First-principles data

compound  space group  functional  colour CIELAB (L*)  colour CIELAB (a*)  colour CIELAB (b*)  colour CIELAB (C*)
Ba2Rh3  Cmce  DFT (r2SCAN)  78  2  3  3
RuCuZn3  Cmcm  DFT (r2SCAN)  76  3  2  4
Pd8Bi4S  Pmm2  DFT (r2SCAN)  81  0.00  4  4
MgPd3B  Cc  DFT (r2SCAN)  76  2  2  3
YPt2Al2  P4/nmm  DFT (r2SCAN)  81  -2  14  14
WRh5Ir4  P1  DFT (r2SCAN)  89  0.00  1  1
YRhSbO  P4/nmm  DFT (r2SCAN)  72  -2  3  3
AuZn3  P63/mmc  DFT (r2SCAN)  82  -4  -8  9
Ag2Au3Zn4  C2/m  DFT (r2SCAN)  88  9  13  16
Ag5Sb  P-62m  DFT (r2SCAN)  86  -4  2  5
Ti3TaNi2  P4/mmm  DFT (r2SCAN)  76  4  1  4
HfGe  Fm-3m  DFT (r2SCAN)  75  0.00  0.00  0.00